Formula, Symmetry, System, Functional, Remark, ⁵⁷Fe Fermi contact coupling [MHz], Iron-57 axial hyperfine constant (A∥ − A_iso)/2 [MHz]
beta-gallium sesquioxide, C2/m, "F–Fe defect pair (FO–FeGa), charge 0, spin 2, on the O site with 3 Ga at a mean 1.91 Å and the Ga site with 6 O at a mean 2.00 Å, about C1 symmetry, nucleus: Fe with 5 O at 1.98 to 2.19 Å and 1 F at 2.26 Å, part of the defect and with the most spin", HSE06, "transition-metal guests' couplings missed their lab check; the orbital term is left out, and may be large", -19.5, 5.90